Calculated properties

Calculations on a Cl-on-O substitution adjacent to a vacancy on the O sublattice in m-O2Zr (charge +2, spin 1/2, on the O site with 3 Zr at a mean 2.09 Å and the O site with 3 Zr at a mean 2.09 Å, about C1 symmetry, nucleus: Zr with 6 O at 2.03 to 2.28 Å, 3.48 Å from the atom with the most spin) with DD-PBE0 on HSE06 geometries (remark: hardly checked against measurements for such a metal; much of the isotropic part may be the PAW potential's error; the isotropic part is numerically unsure by about 3 MHz; the orbital term is left out, and may be large; the isotropic part lacks core polarization) yield an isotropic ⁹¹Zr hyperfine coupling a of -53.1 MHz.
With r2SCAN on HSE06 geometries, we obtain for an Al-on-Hf substitution adjacent to a Si-on-Hf substitution in ordered Hf0.5Zr0.5O2 [No. 7] (polar orthorhombic phase, Hf and Zr in alternate (001) planes, charge 0, spin 1/2, about C1 symmetry, nucleus: Zr with 7 O at 2.05 to 2.32 Å, 3.44 Å from the atom with the most spin) (remark: a lower, rearranged state exists; the isotropic part is numerically unsure by about 3 MHz; the isotropic part lacks core polarization; in a test radical the isotropic part was over 25% off the all-electron value) an isotropic ⁹¹Zr hyperfine coupling a of 3.78 MHz.